Computed values

ordered Sn$_{0.6}$Si$_{0.4}$ in Imm2, -0.5% strain applied along the [010] axis / r²SCAN+D3(BJ) / density of states N(E) averaged over approximately E$_{F}$ ± 0.2 eV 0.040 states/eV per atom
LaAu2ZnSi in I-4m2 / r²SCAN+SOC / density of states N(E) averaged over approximately E$_{F}$ ± 0.2 eV 0.383 states/eV per atom
Mg$_{2}$Cu$_{3}$Sb in P$\bar{3}$m1 / r²SCAN+SOC / density of states N(E) averaged over approximately E$_{F}$ ± 0.2 eV 0.264 states/eV per atom
HfTiZnIn in P4mm / SCAN / density of states N(E) averaged over approximately E$_{F}$ ± 0.2 eV 0.935 states/eV per atom / average band velocity magnitude at E$_{F}$ 2.700 10⁵ m/s
TaMnIrNi in Pmmm, using the VMnIrNi cell parameters / r²SCAN-L / density of states N(E) averaged over approximately E$_{F}$ ± 0.2 eV 0.715 states/eV per atom / average band velocity magnitude at E$_{F}$ 3.496 10⁵ m/s / spin polarization P close to the Fermi level -15.03 % / maximum local spin moment 2.517 μB
Zr2PtPd in Cmmm, on the lattice of Ti2PtPd / DFT-LDA / density of states N(E) averaged over approximately E$_{F}$ ± 0.2 eV 0.700 states/eV per atom / average band velocity magnitude at E$_{F}$ 6.216 10⁵ m/s
NbPd2 in Immm, -3% biaxial strain in the (100) plane, other dimensions held / HSE / density of states N(E) averaged over approximately E$_{F}$ ± 0.2 eV 0.444 states/eV per atom / average band velocity magnitude at E$_{F}$ 6.923 10⁵ m/s / strain energy per atom 47.38 meV/atom / average in-plane normal stress (+ tensile, − compressive) -17.87 GPa
Co$_{2}$Si in Fm$\bar{3}$m, +2% biaxial strain parallel to (001) / GGA-PBEsol / density of states N(E) averaged over approximately E$_{F}$ ± 0.2 eV 1.438 states/eV per atom / average band velocity magnitude at E$_{F}$ 2.965 10⁵ m/s / spin polarization P close to the Fermi level -39.71 % / maximum local spin moment 0.289 μB / strain energy per atom 8.654 meV/atom / average in-plane normal stress (+ tensile, − compressive) 5.760 GPa